C2Cr2Sr [I4/mmm, #139], (001) in-plane biaxial strain of -0.5%
functional: r2SCAN+rVV10
mean density of states in a window of roughly ±0.2 eV centred on EF: 0.548 states/eV per atom
spin polarisation of the electronic states near the Fermi level: 31.16 %
maximum local spin moment: 1.711 μ_B

Zr4AuInN2 [P-6m2]
functional: DFT-r2SCAN
calculated VBM–CBM gap: 0.00 eV

C2GaMo2Ti [P63/mmc, #194], using the TiMo2AlC2 cell parameters
functional: DFT-HSE06
mean density of states in a window of roughly ±0.4 eV centred on EF: 0.328 states/eV per atom

Ag2Rb2SeTe [P-6m2, #187], (10-10) in-plane biaxial strain of -1%
functional: DFT-PBEsol
remark: without LO-TO splitting
top zone-centre optical mode: 169 cm^-1

MgMnCo4Au2N2 [I4/mmm]
functional: DFT-r2SCAN
average volume per atom: 11.8 Å^3/atom

Al3AsInPSb2 [Amm2, #38], using the Al3GaPAsSb2 cell parameters
functional: DFT-HSE06
calculated VBM–CBM gap: 1.21 eV

RbCa2TaO5 [Immm]
functional: DFT-PBEsol
calculated minimum vertical band gap: 3.319 eV

GaPdSrZn [R3m, #160]
functional: PET-OMat-S (machine-learned potential)
stiffness matrix element C44: 11.34 GPa
ν_VRH: 0.339
longitudinal acoustic velocity (polycrystalline average): 3.499 km/s
polycrystalline shear wave velocity: 1.725 km/s
Debye temperature from elastic constants: 201.4 K

KRb2Ag3Sb2 [R-3m]
functional: rev-vdW-DF2
average volume per atom: 33.3 Å^3/atom

As2GaIn5P2Sb2 [C2, #5]
functional: DFT-r2SCAN
calculated VBM–CBM gap: 0.18 eV

Al3AsP2 [Imm2, #44]
functional: rVV10
remark: doubtful: it includes the strain energy of another functional's geometry
formation energy from the elements: -0.61 eV per atom

BaTa2O6 (barium metatantalate) [P-31m, #162]
functional: MS2
formation energy from the elements: -3.01 eV per atom

CaClMgSb [R-3m, #166]
functional: HSE06+D3
lowest Γ-point phonon frequency excluding acoustic modes (imaginary reported as negative): 64.50 cm^-1

HgPb4S3Se2 [I4mm, #107]
functional: rev-vdW-DF2
mean density of states in a window of roughly ±0.2 eV centred on EF: 0.186 states/eV per atom

AsBiPSbSc4 [P2/m, #10]
functional: SCAN+rVV10
average volume per atom: 22.6 Å^3/atom

Cl6Cs2S [Fm-3m, #225]
functional: PET-OMAD-S (machine-learned potential)
formation energy from the elements: -1.13 eV per atom